GGA-PBEsol predicts that YSc2InN4 (No. 74) (remark: doubtful) has a low-frequency dielectric constant of 52.6.
GGA-PBEsol predicts that Sc3Cu3Se4S2 (Cm) (remark: doubtful) has a low-frequency dielectric constant of 22.4.
GGA-PBEsol predicts that Ba2Sr4N3H3 (No. 12) has a low-frequency dielectric constant of 18.1.
r2SCAN+D4 predicts that K5RbBr6 (Cm) has a low-frequency dielectric constant of 4.8.
GGA-PBEsol gives HfMoO5 (C2/c) (remark: doubtful: it relaxed to a cell whose proportions differ from the given one's by over 8%) a low-frequency dielectric constant of 23.6.
GGA-PBEsol predicts that LuScC3N6 (No. 146) has a low-frequency dielectric constant of 10.1.
GGA-PBEsol predicts that K4ZnAsP (R3m) (remark: doubtful) has a low-frequency dielectric constant of 8.6.
GGA-PBEsol gives GaTaO4 (No. 12) a low-frequency dielectric constant of 12.9.
GGA-PBEsol predicts that Sb2Si2O7 (C2/m) (remark: doubtful: it relaxed to a cell whose proportions differ from the given one's by over 8%) has a low-frequency dielectric constant of 21.4.
GGA-PBEsol predicts that Cu2Al2Se3Te (No. 5) (remark: doubtful) has a low-frequency dielectric constant of 10.8.
SOGGA predicts that RbScHgF6 (P312) has a low-frequency dielectric constant of 7.9.
GGA-PBEsol predicts that YLuGe2O7 (C2) has a low-frequency dielectric constant of 11.2.